With rev-vdW-DF2, we obtain for an atomic F overlayer on IrSi(011) with Si termination (b < a < c convention, F loading 5.1 atoms/nm²) (remark: this method missed its lab check on pure metals) a mean adsorption energy per F atom (F taken from gaseous HF minus ½ H2, negative if exothermic) of -1.57 eV.